First-principles data

Task: estimate the r2SCAN meta-GGA result for the Ta-W compound TaW8 (I4/mmm).
Answer: elastic constant (C11) 527 GPa, elastic constant (C12) 195 GPa, elastic constant (C13) 196 GPa, elastic constant (C33) 526 GPa, elastic constant (C44) 139 GPa and elastic constant (C66) 138 GPa